Calculated properties

[r2SCAN+rVV10 on rescaled PBEsol geometries] cubic Cu (Fm-3m, no. 225), type A step (close-packed edge, {100}-type riser) between (111) terraces, unreconstructed, one layer high (remark: this method missed its lab check): ratio of step energies (this one's per length to that of the B step (close-packed, with a triangular microfacet)) = 1.06, step formation energy per length (extrapolated to an isolated step from terraces 5.8 to 12.4 Å wide) = 129.6 meV/Å
[r2SCAN+rVV10 on rescaled PBEsol geometries] Ir (Fm-3m), A step (close-packed, with a square microfacet) on the (111) surface, unreconstructed, one layer high (remark: this method missed its lab check): ratio of step energies (this one's per length to that of the B step (close-packed, with a triangular microfacet)) = 1.14, step formation energy per length (extrapolated to an isolated step from terraces 6.3 to 13.3 Å wide) = 265.7 meV/Å
[PBEsol] cubic Mo (Im-3m, no. 229), step edge parallel to [1-10] between (110) terraces, unreconstructed, one layer high (remark: the same calculation in r2SCAN+rVV10 missed its lab check): ratio of step energies (this one's per length to that of the step along [1-11]) = 1.10, step formation energy per length (extrapolated to an isolated step from terraces 4.7 to 14.1 Å wide) = 187.2 meV/Å
[RPBE on rescaled PBEsol geometries] ScAl3, close-packed B-type step (triangular microfacet) on the (111) surface, L12 structure, unreconstructed, one layer high (remark: the same calculation in r2SCAN+rVV10 missed its lab check): ratio of step energies (this one's per length to that of the A step (close-packed, with a square microfacet)) = 1.28
[PBEsol] cubic Ta (Im-3m, no. 229), step edge parallel to [1-10] between (110) terraces, unreconstructed, one layer high (remark: the same calculation in r2SCAN+rVV10 missed its lab check): ratio of step energies (this one's per length to that of the step along [001]) = 1.36, step formation energy per length (extrapolated to an isolated step from terraces 4.9 to 14.8 Å wide) = 196.9 meV/Å